Calculated properties

| Compound | Space group | System | Functional | Remark | Result |
|---|---|---|---|---|---|
| tungsten mononitride | F4̄3m, No. 216 | - | DFT (PBE) | - | electronic DOS in a window of about ±0.2 eV centered on the Fermi energy 0.905 states/eV per atom; mean magnitude of the group velocity on the Fermi surface 4.881 10⁵ m/s |
| YInN2 | C2/m | - | DFT (PBEsol) | - | calculated density 7.125 g/cm³; average nearest-neighbor distance ⟨dNN⟩ 2.346 Å; a-axis lattice constant 17.45 Å; b lattice parameter 3.379 Å; unit-cell parameter c 5.800 Å; conventional-cell β 108.6 deg |
| ordered Ba₀.₅Sr₀.₅RuO₃ | Amm2, No. 38 | +0.5% uniaxial strain along [100] | DFT (PBE) | doubtful | magnetic moment 0.09 μB per atom |
| B2 Co1 Fe1 | P2₁/m, No. 11 | +1.5% uniaxial strain along [001] | revPBE | - | magnetic moment 0.27 μB per atom |